Q: What does r2SCAN give for monoclinic PtGeO₃ (P2₁/c, No. 14)?
A: The density is 10.03 g/cm³, the energy above competing phases is 65 meV/atom, the cohesive energy is 4.84 eV/atom and the states at Fermi level is 0.20 per eV per atom.